1. tetragonal AlGaN2 in I-42d, Ga vacancy, in the growth that favours it most: r2SCAN with HSE06 band edges defect formation energy at the valence band maximum (q = +3) 5.31 eV, defect formation energy at the valence band maximum (q = +2) 6.46 eV, defect formation energy at the valence band maximum (q = -2) 11.53 eV, defect formation energy at the valence band maximum (q = -3) 14.69 eV